DFT results

With r²SCAN+rVV10, we obtain for melt-quenched amorphous 45.6In$_{2}$O$_{3}$·40HfO$_{2}$·14.4Al$_{2}$O$_{3}$ (remark: a learned potential made the glass; this method failed its lab check; its conductivities tend to be low) a harmonic Allen-Feldman heat conductivity at 300 K of 0.755 W/(m K) and a thermal diffusivity coefficient at 300 K of 0.309 mm²/s.
Calculations on melt-quenched amorphous Ge$_{50}$Te$_{15}$S$_{35}$ with r²SCAN+rVV10 (remark: a learned potential made the glass; this method failed its lab check; its conductivities tend to be low) yield a harmonic Allen-Feldman heat conductivity at 300 K of 0.209 W/(m K) and a thermal diffusivity coefficient at 300 K of 0.138 mm²/s.
Calculations on amorphous Si23Ag20S57 with r²SCAN+rVV10 (remark: a learned potential made the glass; this method failed its lab check; its conductivities tend to be low) yield a harmonic Allen-Feldman heat conductivity at 300 K of 0.256 W/(m K) and a thermal diffusivity coefficient at 300 K of 0.158 mm²/s.
Calculations on melt-quenched amorphous Si$_{0.65}$Al$_{0.3}$Y$_{0.05}$O$_{0.644}$N$_{0.787}$ with r²SCAN+rVV10 (remark: a learned potential made the glass; this method failed its lab check; its conductivities tend to be low) yield a harmonic Allen-Feldman heat conductivity at 300 K of 1.17 W/(m K) and a thermal diffusivity coefficient at 300 K of 0.559 mm²/s.
Calculations on melt-quenched amorphous (ZnO)$_{0.701}$(In$_{2}$O$_{3}$)$_{0.299}$ with r²SCAN+rVV10 (remark: a learned potential made the glass; this method failed its lab check; its conductivities tend to be low) yield a harmonic Allen-Feldman heat conductivity at 300 K of 0.776 W/(m K) and a thermal diffusivity coefficient at 300 K of 0.298 mm²/s.
Calculations on melt-quenched amorphous 19ZnO·81TeO$_{2}$ with r²SCAN+rVV10 (remark: a learned potential made the glass; this method failed its lab check; its conductivities tend to be low) yield a harmonic Allen-Feldman heat conductivity at 300 K of 0.510 W/(m K) and a thermal diffusivity coefficient at 300 K of 0.241 mm²/s.
With r²SCAN+rVV10, we obtain for melt-quenched amorphous Ge$_{31}$Sb$_{23}$Te$_{21}$Se$_{25}$ (remark: a learned potential made the glass; this method failed its lab check; its conductivities tend to be low) a harmonic Allen-Feldman heat conductivity at 300 K of 0.168 W/(m K) and a thermal diffusivity coefficient at 300 K of 0.126 mm²/s.
Calculations on melt-quenched amorphous In$_{14}$Ga$_{8}$Te$_{73}$Se$_{5}$ with r²SCAN+rVV10 (remark: a learned potential made the glass; this method failed its lab check; its conductivities tend to be low) yield a harmonic Allen-Feldman heat conductivity at 300 K of 0.136 W/(m K) and a thermal diffusivity coefficient at 300 K of 0.117 mm²/s.
With r²SCAN+rVV10, we obtain for melt-quenched amorphous 78.5SiO$_{2}$·10.5La$_{2}$O$_{3}$·11SrO (remark: a learned potential made the glass; this method failed its lab check; its conductivities tend to be low) a harmonic Allen-Feldman heat conductivity at 300 K of 0.681 W/(m K) and a thermal diffusivity coefficient at 300 K of 0.366 mm²/s.
With r²SCAN+rVV10, we obtain for melt-quenched amorphous 81.7SiO$_{2}$·12.4P$_{2}$O$_{5}$·5.9Al$_{2}$O$_{3}$ (remark: a learned potential made the glass; this method failed its lab check; its conductivities tend to be low) a harmonic Allen-Feldman heat conductivity at 300 K of 0.901 W/(m K) and a thermal diffusivity coefficient at 300 K of 0.525 mm²/s.
With r²SCAN+rVV10, we obtain for amorphous Ta65Al27Zr8 oxide (remark: a learned potential made the glass; this method failed its lab check; its conductivities tend to be low) a harmonic Allen-Feldman heat conductivity at 300 K of 0.671 W/(m K) and a thermal diffusivity coefficient at 300 K of 0.308 mm²/s.
With r²SCAN+rVV10, we obtain for amorphous Sn76Zn24 oxide (remark: a learned potential made the glass; this method failed its lab check; its conductivities tend to be low) a harmonic Allen-Feldman heat conductivity at 300 K of 0.814 W/(m K) and a thermal diffusivity coefficient at 300 K of 0.323 mm²/s.